Calculated properties

rhombohedral Bi (10-11) surface, 7.5 Å film / BLYP / DOS within ~0.2 eV of EF: 0.177 states/eV per atom
Zn2Sn2Se3Te3 in Cm / PBE+D3(BJ) / DOS within ~0.2 eV of EF: 0.359 states/eV per atom
rhombohedral GaAl (10-10) surface in No. 166, 5.0 Å film / RPBE (remark: doubtful) / DOS within ~0.2 eV of EF: 0.391 states/eV per atom
CsCl-type PtAl (110) surface, 4.3 Å film / PBEsol / DOS within ~0.2 eV of EF: 0.541 states/eV per atom
TaNbRu2 in P4/mmm, (110) surface, 6.5 Å film / r2SCAN / DOS within ~0.2 eV of EF: 0.731 states/eV per atom
beta1-NiZn (110) surface in No. 123, 5.7 Å film / RPBE / DOS within ~0.2 eV of EF: 0.422 states/eV per atom
RuO2 in P42/mnm / PBE / DOS within ~0.2 eV of EF: 0.583 states/eV per atom
orthorhombic HfTiN2 (010) surface in No. 59, 4.4 Å film / PBEsol / DOS within ~0.2 eV of EF: 0.480 states/eV per atom
tetragonal Fe2RhCo in No. 123 / PBEsol / DOS within ~0.2 eV of EF: 0.811 states/eV per atom / ⟨vF⟩: 2.944 10⁵ m/s / spin polarization ratio near the Fermi energy: -63.64 % / Voigt–Reuss–Hill shear modulus: 91.61 GPa / Hill-averaged Young's modulus: 241.8 GPa / elastic stiffness c11: 300.3 GPa
orthorhombic CoNiSi4 (100) surface in No. 59, 3.8 Å film / PBE / DOS within ~0.2 eV of EF: 0.444 states/eV per atom
Al5N3As2 in I-4m2, (100) surface, 7.1 Å film / PBE / DOS within ~0.2 eV of EF: 0.051 states/eV per atom
ScRu, (110) film, about 9 Å thick, with Hf for the outermost Sc / LDA (remark: doubtful: the average over energy may be far from the value at the Fermi level itself, and can even change the other way) / DOS within ~0.2 eV of EF: 0.949 states/eV per atom
MoSi2, (001) film, about 8 Å thick, with Al for the outermost Si / optB86b-vdW / DOS within ~0.2 eV of EF: 0.715 states/eV per atom
tetragonal AlCu (110) surface in No. 123, 11.8 Å film / PBEsol / DOS within ~0.2 eV of EF: 0.340 states/eV per atom
TaVC2 in P4/mmm / r2SCAN / DOS within ~0.2 eV of EF: 0.474 states/eV per atom / ⟨vF⟩: 5.518 10⁵ m/s
monoclinic Pd2GeSi (010) surface in No. 11, 6.9 Å film / PBE / DOS within ~0.2 eV of EF: 0.360 states/eV per atom
Ni2AgSn in Fm-3m / BLYP / DOS within ~0.2 eV of EF: 0.536 states/eV per atom / ⟨vF⟩: 6.469 10⁵ m/s
CuO, (101) film, about 8 Å thick / LDA / DOS within ~0.2 eV of EF: 0.655 states/eV per atom
monoclinic TiSnSe4 in No. 12, sheet, 2 layers / PBE+D3(BJ) / DOS within ~0.2 eV of EF: 0.219 states/eV per atom
rock-salt ScP in Fm-3m / r2SCAN / DOS within ~0.2 eV of EF: 0.105 states/eV per atom
tetragonal CaPd2Ge2 in No. 139 / r2SCAN / DOS within ~0.2 eV of EF: 0.488 states/eV per atom
Heusler LiPd2Ga / LDA / DOS within ~0.2 eV of EF: 0.430 states/eV per atom / ⟨vF⟩: 6.554 10⁵ m/s
monoclinic CuAl3 (010) surface in No. 12, 9.8 Å film / LDA (remark: doubtful) / DOS within ~0.2 eV of EF: 0.313 states/eV per atom
cubic TaNb in No. 221 / WC / DOS within ~0.2 eV of EF: 1.448 states/eV per atom / ⟨vF⟩: 5.439 10⁵ m/s